Calculated properties

Formula	Symmetry	Case	Functional	Remark	Formation energy [eV/atom]
TaPt2S3Se3	Cm	sheet, 1 layer	HSE06+D3(BJ)	doubtful: it includes the strain energy of another functional's geometry	-0.44